Computed values

Cl$_\text{C}$-B$_\text{Si}$ in 4H-carborundum (4H polytype, charge +1, spin 1/2, on the hexagonal site of C and the quasi-cubic site of Si, about C1 symmetry, nucleus: Si with 4 C at 1.87 to 1.90 Å, 3.14 Å from the atom with the most spin) was studied in PBEsol on HSE06 geometries (remark: rough, as it's sensitive to the k-mesh; the isotropic part lacks core polarization), where its isotropic ²⁹Si hyperfine coupling a equals -28.6 MHz and its axial ²⁹Si hyperfine coupling b (A∥ = a + 2b) equals -1.18 MHz.
Within HSE06 hybrid DFT, Se$_\text{Si}$-As$_\text{Si}$ in elemental silicon (Si) (charge 0, spin 1/2, about C3v symmetry, nucleus: Si with 4 Si at 2.34 to 2.36 Å, 5.8 Å from the atom with the most spin, mean of 3 alike) (remark: probably depends on the cell's size; the isotropic part lacks core polarization) is found to have an isotropic ²⁹Si hyperfine coupling a of -18.1 MHz and an axial ²⁹Si hyperfine coupling b (A∥ = a + 2b) of -0.39 MHz.